First-principles data

InCuYTbC (space group Pmmm), 3 + 3 superlattice by PBEsol → mean distance from Tb to its 2 nearest neighbours 2.457 Å